Computed values

Calculations on sulvanite copper niobium selenide with PBE yield a static relative permittivity of 7.
Calculations on elpasolite Cs2LiYCl6 in Fm-3m (-2.4% uniaxial strain along [001], other dimensions held) with PBE yield a static relative permittivity of 13.
Calculations on Sn3SiC4 in P-43m (+1.5% biaxial strain in the (001) plane, other dimensions held) with PBEsol yield a static relative permittivity of 14.
With PBE, we obtain for ordered In$_{0.5}$Sc$_{0.25}$Al$_{0.25}$N in Cm, #8 a static relative permittivity of 12.